{"formula": "ZnSe", "sg": "F-43m", "case": "Ga migration by the interstitial mechanism, zinc-blende, charge +1", "xc": "r2SCAN", "migration barrier (in all three dimensions) [eV]": 0.77}
{"formula": "GeO2", "sg": "P42/mnm", "case": "Zr migration by the vacancy mechanism, rutile, on Ge's site, paired with a vacancy of Ge, charge -4", "xc": "HSE06", "migration barrier (along [1 1 0]) [eV]": 3.21, "top of the highest hop in which the guest moves [eV]": 3.09}
{"formula": "tetragonal SrTiO3", "case": "copper diffusing interstitially, doubly positive, unpaired electrons: 1", "xc": "HSE06", "remark": "this method missed its lab check", "migration barrier (in all three dimensions) [eV]": 1.94}
{"formula": "InP", "case": "C migration by the interstitial mechanism, zinc-blende, charge +2", "xc": "r2SCAN", "migration barrier (in all three dimensions) [eV]": 1.17}